Calculated properties

1. Ag3Cu3Al2 (space group R-3m): EAM (force field) C11 120.8 GPa, C12 76.78 GPa, C13 60.17 GPa, C33 153.7 GPa, C44 6.31 GPa